DFT results

At the DFT (PBE) level, Pt3PdBi8 [R-3] shows a DOS near EF (about ±0.4 eV) of 0.434 states/eV per atom. At the r2SCAN+rVV10 level, O_{N} (next to 6 Ti) in ordered Zr₀.₄Ti₀.₆N [R-3m] (20% O substitution) shows a DOS near EF (about ±0.4 eV) of 0.440 states/eV per atom. At the DFT-LDA level, FeLiSSe [P3m1] shows a DOS near EF (about ±0.4 eV) of 0.656 states/eV per atom. According to DFT (PBEsol), Si₂CGe [P6₃mc] has a DOS near EF (about ±0.4 eV) of 0.204 states/eV per atom. According to DFT (PBEsol), PbFe₃Hf₃Ge₂ [P-62m] has a DOS near EF (about ±0.4 eV) of 0.758 states/eV per atom. At the PBE+D3 level, S_{P} (3-fold site) in Al₅BN₄P₂ [P3m1] (1/8 substitution) shows a DOS near EF (about ±0.4 eV) of 0.158 states/eV per atom. According to DFT (PBE), neutral Al_{Co} in Al₄CoLa [Pmma] (24 atoms/cell) has a DOS near EF (about ±0.4 eV) of 0.443 states/eV per atom. According to GFN1-xTB (tight binding), neutral Va_{Ge} (site 1 of 2) in R8 Ge (+1% biaxial strain in the (0001) plane, 32-atom supercell) has a DOS near EF (about ±0.4 eV) of 0.279 states/eV per atom. At the DFT (PBE) level, NbZrN₂ [P-3m1] shows a DOS near EF (about ±0.4 eV) of 0.316 states/eV per atom. At the DFT (PBEsol) level, neutral Va_{Ge} in SrBaGe₂O₆ [P4/mmm] (40 atoms/cell) (remark: doubtful) shows a DOS near EF (about ±0.4 eV) of 0.430 states/eV per atom. According to DFT (PBEsol), hcp Mg (remark: doubtful) has a DOS near EF (about ±0.4 eV) of 0.372 states/eV per atom. At the DFT (PBE) level, neutral Sb_{P} in ordered GaP₀.₅Sb₀.₅ [P3m1] (36 atoms/cell) shows a DOS near EF (about ±0.4 eV) of 0.073 states/eV per atom. At the DFT (PBEsol) level, neutral Va_{Al} (4-fold site) in Al₄Ba [I4/mmm] (+1.5% biaxial strain in the (001) plane, 25-atom supercell) shows a DOS near EF (about ±0.4 eV) of 0.327 states/eV per atom. At the DFT-LDA level, Sc_{Ti} in 1T-TiS₂ (11.1% Sc-doped, under +3% (0001) epitaxial strain) shows a DOS near EF (about ±0.4 eV) of 0.188 states/eV per atom. According to DFT (PBEsol), neutral Va_{Ge} in NiPd₂RuGe₂ [P-4m2] (24 atoms/cell) has a DOS near EF (about ±0.4 eV) of 0.708 states/eV per atom. According to rev-vdW-DF2, neutral Va_{W} in WTaSe₄ [P-6m2] (24 atoms/cell) (remark: doubtful) has a DOS near EF (about ±0.4 eV) of 0.704 states/eV per atom. At the DFT-LDA level, TiSn2Se6 [R-3] shows a DOS near EF (about ±0.4 eV) of 0.496 states/eV per atom. At the optB88-vdW level, Ca₂N [R-3m] shows a DOS near EF (about ±0.4 eV) of 0.310 states/eV per atom. At the rev-vdW-DF2 level, Cr₃Ag₂S₆Te [P-62m] shows a DOS near EF (about ±0.4 eV) of 0.482 states/eV per atom, a spin polarization ratio near the Fermi energy of 69.31 % and a maximum local spin moment of 0.714 μ_B. According to WC, Bi_{Sn} (next to 4 Si) in SnGeSi [P3m1] (1/8 substitution) has a DOS near EF (about ±0.4 eV) of 0.205 states/eV per atom. At the DFT (PBEsol) level, Nb3Ir [Pm-3n] shows a DOS near EF (about ±0.4 eV) of 0.761 states/eV per atom. At the DFT (PBEsol) level, Zn substituting for Li in LiFeAs [P4/nmm] (25% Zn) shows a DOS near EF (about ±0.4 eV) of 0.604 states/eV per atom, a total magnetization of the cell of 0.001 μ_B and a maximum local spin moment of 0.000 μ_B. At the DFT (PBE) level, Cu substituting for Ge in GeFe2O4 [Fd-3m] (1 in 4) shows a DOS near EF (about ±0.4 eV) of 0.543 states/eV per atom, a spin polarization ratio near the Fermi energy of -65.41 %, a total magnetization of the cell of 34.92 μ_B and a maximum local spin moment of 3.522 μ_B. According to WC, Bi_{Ta} in TaTiO₄ [Cmmm] (biaxial ε∥ = -1% on (100) ≡ {110}_tet, doping level 1/4) (remark: doubtful) has a DOS near EF (about ±0.4 eV) of 0.313 states/eV per atom, a spin polarization ratio near the Fermi energy of 15.63 % and a total magnetization of the cell of 0.656 μ_B.